DFT results

1. amorphous SiO$_2$ film surface with an areal OH density of 4.1/nm², hexafluoroacetylacetone (enol) adsorbed, 1.45 nm² supercell: HSE06-D3(BJ)//r2SCAN+rVV10 (remark: not checked against measurements; one patch of a glass that a learned potential made; the slab has a lower form) energy change on adsorption of the intact molecule (negative if bound) -0.84 eV
2. clean W(110), SiH2I2 adsorbed, 1.13 nm² supercell: optB88-vdW//r2SCAN+rVV10 (remark: not checked against measurements; a lower, reacted state exists) energy change on adsorption of the intact molecule (negative if bound) -3.11 eV
3. amorphous Si3N4 with 4.3 NH2 and 4.3 NH per nm², (tert-butyl)phosphine adsorbed, 1.16 nm² cell: r2SCAN+rVV10 (remark: not checked against measurements; one patch of a glass that a learned potential made; the slab has a lower form) energy change on adsorption of the intact molecule (negative if bound) -0.54 eV